Computed values

r2SCAN+rVV10 gives the band of the Si-O stretch of OH bonded to Si (mixed with the Si-O stretch of O bonded to Hf and Si; the higher in wavenumber of 2 such; one mode per cell) at the reacting site after the step O-H* + O-HfBr3* → (O)2HfBr2* + HBr (earlier: HfBr4 binds at O-H and loses Br as HBr) on a-SiO2 (4.1 OH/nm²) (cell area 1.5 nm²) (remark: one small patch, and a learned potential made the glass; the product may have lower forms) an average length of the stretching bonds of 1.606 angstrom, a Cartesian spring constant between the bonded atoms along the internuclear axis of 29.5 eV/Å² and a fraction of the band's vibrational character from the assigned motion of 44 %.